DFT results

At the RPBE at r2SCAN's lattice level, N on C's site next to a vacancy of C in C (Fd-3m) (charge -2, nearly C3v symmetry, atom: the defect's N, with 3 C as neighbours) shows a highest single-atom vibrational wavenumber with all other atoms frozen of 934 cm⁻¹.